First-principles data

When ClO3ScSr2 (P4/nmm) (+1.5% strain applied along the [110] axis) is calculated with DFT-r2SCAN, the strain energy per atom is 1.919 meV per atom and the tension-positive uniaxial stress is 2.427 GPa.
When Sr2CuGe (Amm2) is calculated with rev-vdW-DF2, the volume per atom is 29.1 Å³/atom.
We ran PET-MAD-S 1.6 (machine-learned potential) on Ge5HfN8 (R-3m) and found that its compression modulus is 227 GPa.
We ran HISS on CdInPSe (R3m) and found that its computed direct band gap is 1.688 eV.
We ran DFT-PBEsol on H2K2S (I4/mmm) and found that its elastic Debye temperature θ_D is 272.5 K.
We ran BLYP+D3 on cinnabar-type mercuric oxide ((11-20) biaxial strain, ε = +1.5%) and found that its softest optical mode frequency at q = 0 (negative if unstable) is 42.39 cm^-1.
When Ga5PN3Sb (Imm2) is calculated with DFT-HSE06, the computed E_gap is 0.00 eV.
When KNaTe (F-43m) is calculated with DFT-r2SCAN, the computed E_gap is 2.56 eV.